DFT results

r2SCAN+rVV10 gives C18H26 (space group P-1, #2) a formation energy of -0.1 eV/atom.
r2SCAN+U predicts that Fe4Nb2O9 (space group Cc, #9) has a bulk over shear modulus of 3.49, a longitudinal sound speed of 6.47 km/s, a transverse sound speed of 2.95 km/s, a mean sound speed of 3.32 km/s, a Debye temperature of 441 K and a minimum lattice thermal conductivity of 1.4 W/(m K).
r2SCAN+U gives YMoF6 (space group R-3, #148) a volume of 18 Å³/atom.
HSE06 hybrid DFT gives SrGeF (space group R-3m, #166) a theoretical least direct gap of 1.09 eV and a theoretical band gap with spin-orbit coupling of 1.09 eV.